DFT results

Crystal & Symmetry & Functional & Remark & Formation energy referenced to the C2/m phases of Ti2N2O and Zr2N2O [meV atom⁻¹] \\
\hline
ZrTiN2O & C2/m & r2SCANh & doubtful: the cell and its end members may not have kept one structure & -40.95 \\